hybrid DFT (HSE06) gives a neutral C-on-Si antisite defect (CSi) in Ti2CSi [P63/mmc, hexagonal] (32-atom cell, from the pure elements) (remark: doubtful: it includes the strain energy of another functional's geometry) a defect formation enthalpy ΔH_f of 3.07 eV.
OFR2 gives Ti-site Hf (HfTi) in TiRu2NiAl2 [P4mm, tetragonal] (1 in 4) an electronic density of states near the Fermi level (within about 0.4 eV) of 0.411 states/eV per atom.
MS1 gives a (11-20) slab of PbSnSSe [R3m, rhombohedral] (4.2 Å film) (remark: doubtful: the cells may differ in a second way, such as a distortion that only some of them made, so their differences needn't come from the stated change) an electron affinity (EA) of 3.26 eV.
LAK gives Pt-site Au (AuPt) in TiCo2Pt [P4/mmm, tetragonal] (25% Au) an electronic density of states near the Fermi level (within about 0.4 eV) of 0.428 states/eV per atom, a spin polarisation near the Fermi level of -58.04 %, a M_tot per cell of 6.431 Bohr magnetons and a largest local magnetic moment (spin contribution) of 1.492 Bohr magnetons.